Calculated properties

With r2SCAN+D3(BJ)-ATM+SOC, we obtain for the point defect Au$_{\mathrm{Rh}}$ in Y-Rh-Pd-In compound YRhPdIn (space group No. 216) (1 out of 8) a density of states within about 0.4 eV of the Fermi level of 0.578 states/eV per atom.

With r2SCAN+SOC, we obtain for the point defect Sc$_{\mathrm{Hf}}$ in Hf-Ni-Au-Al compound HfNiAuAl (space group No. 164) (1 out of 8) a density of states within about 0.4 eV of the Fermi level of 0.392 states/eV per atom.

With HISS, we obtain for Sn$_6$Ti$_2$S$_2$AsSe$_{13}$ (space group No. 8) a density of states within about 0.4 eV of the Fermi level of 0.110 states/eV per atom.

Calculations on the Sc-Ru-Ni compound Sc$_5$RuNi$_2$ (space group No. 140) with HSE06 yield a density of states within about 0.4 eV of the Fermi level of 0.619 states/eV per atom.

With HSE06+D3(BJ), we obtain for Nb2SiSTe (space group P3m1) a density of states within about 0.4 eV of the Fermi level of 0.263 states/eV per atom.

Calculations on the point defect V$_{\mathrm{Pd}}^{×}$ (site 4 of 7) in Pd-Ag compound Pd$_{13}$Ag$_3$ (space group No. 38) (32-atom simulation cell) with TM yield a density of states within about 0.4 eV of the Fermi level of 1.330 states/eV per atom.

With LDA, we obtain for the Y-Co-Ag-Au compound Y$_8$CoAgAu (space group No. 8) a density of states within about 0.4 eV of the Fermi level of 1.003 states/eV per atom.

Calculations on the point defect V$_{\mathrm{Mo}}^{×}$ in MoTaS$_3$Se (space group No. 164) (36-atom simulation cell) with optB88-vdW yield a density of states within about 0.4 eV of the Fermi level of 0.385 states/eV per atom.